Calculations on Na2S2O3 [P21/c] with HSE06 yield a computed energy gap of 5.69 eV. With r²SCAN+rVV10, we obtain for monoclinic Ba2ZnBiAs [P21/m, No. 11] a second-order elastic constant C44 of 25.1 GPa, a second-order elastic constant C55 of 10.8 GPa, a second-order elastic constant C66 of 15.9 GPa, a second-order elastic constant C15 of 3.8 GPa, a second-order elastic constant C25 of -2.1 GPa and a second-order elastic constant C35 of 2.4 GPa. Calculations on Ca2Ni3PtP4 [P-4m2] with r2SCAN yield a N(E_F) of 0.49 per eV per atom. Calculations on Sr2Ni4InGe3 [P-4m2] with r2SCAN yield a real part of the dielectric function at 633 nm of -7.7 and an imaginary part of the dielectric function at 633 nm of 12. Calculations on tetragonal BaPdCu5P2 [P4/mmm, No. 123] with r2SCAN yield a mean Ba Bader volume of 26.2 Å3, a mean Pd Bader volume of 17.4 Å3, a mean Cu Bader volume of 12.4 Å3 and a mean P Bader volume of 21.9 Å3. With r2SCAN, we obtain for FePd5Au2 [I4/mmm] an unscreened free-electron (Drude) plasma energy of 5.17 eV, a lowest principal unscreened plasma frequency of 4.93 eV, a Q_LSP (−ε′/ε″) at 633 nm of 0.52, a solar-weighted absorptance of an optically thick sample of 31 %, a daylight transmission at 10 nm thickness of 24 % and a width of the hyperbolic frequency range of 0.00 eV. Calculations on tetragonal PdSO4 [P42/m, No. 84] with r2SCAN yield a size of the O NMR quadrupolar coupling C_Q of 8.58 MHz and a highest nuclear quadrupole resonance frequency of oxygen of 2.44 MHz. Calculations on Pt3Cu2Au [Fddd] with r2SCAN yield an unscreened free-electron (Drude) plasma energy of 3.59 eV, a lowest principal unscreened plasma frequency of 3.36 eV, a Q_LSP (−ε′/ε″) at 633 nm of 0.62, a solar-weighted absorptance of an optically thick sample of 30 %, a daylight transmission at 10 nm thickness of 21 % and a width of the hyperbolic frequency range of 0.00 eV.